Simulation summary

formula; symmetry; case; functional; remark; minimum optical phonon frequency ω_min at the Γ point (imaginary modes negative) [cm⁻¹]
SnCl3; C2/m; under 8 GPa pressure; PET-OMAD-S+D3(BJ) (machine-learned potential); doubtful: the cells may differ in a second way, such as a distortion that only some of them made, so their differences needn't come from the stated change; -26.31